Computed values

crystal & symmetry & system & theory & ionisation energy [eV] \\
\hline
reidite (zirconium orthosilicate) & I4$_1$/a & (110)-oriented surface, top layer 2 O, then ZrSi, from the bulk band edges & HSE06 & 8.57 \\
Li$_8$SiO$_6$ (octalithium silicate) & P6$_3$cm & (21$\bar{3}$0)-oriented surface, top layer LiO (out of Li$_2$O), then LiO (out of Li$_2$O), Li (out of Li$_2$O), Li$_3$O$_3$, Li (out of Li$_2$O) and Li, from the bulk band edges & HSE06 & 6.00 \\
Mg$_3$PdO$_8$B$_2$ & C2/m & (111)-oriented surface, top layer O, then a half layer of Mg$_2$B$_2$, 2 O, O and MgPd, from the bulk band edges & HSE06 & 7.82 \\
Ba$_2$CuWO$_6$ (barium copper tungsten oxide) & I4/mmm & (001)-oriented surface, top layer a half layer of Ba, then O, from the bulk band edges & HSE06 & 4.22 \\